First-principles data

crystal	symmetry	functional	result	lab value
Pb3SnNb2O9	P4/mmm	DFT-PBEsol	density 8.895 g/cm³; mean distance to the nearest neighbour 2.185 Å; lattice constant a 4.045 Å; lattice constant c 12.21 Å; mean distance from the Nb site to its 6 nearest neighbours 2.023 Å	-
willemite-II Si3N4	I-43d, cubic	DFT-PBEsol	density 3.435 g/cm³; mean distance to the nearest neighbour 1.752 Å; lattice constant a 6.473 Å; shortest distance from Si to another atom 1.752 Å	Si3N4 (phase not stated): density = 3.19 g/cm³ (fibre)
SrHfO3	P4/mbm	DFT-PBEsol	density 7.701 g/cm³; mean distance to the nearest neighbour 2.177 Å; lattice constant a 5.720 Å; lattice constant c 4.141 Å; shortest distance from Hf to another atom 2.070 Å	SrHfO3 (orthorhombic perovskite, Pnma): density = 7.6 g/cm³
monoclinic In2AlBSb4	Cm, monoclinic	DFT-r2SCAN	density 5.396 g/cm³; mean distance to the nearest neighbour 2.533 Å; lattice constant a 15.98 Å; lattice constant b 4.300 Å; lattice constant c 7.553 Å; β of the conventional cell 116.5 °	-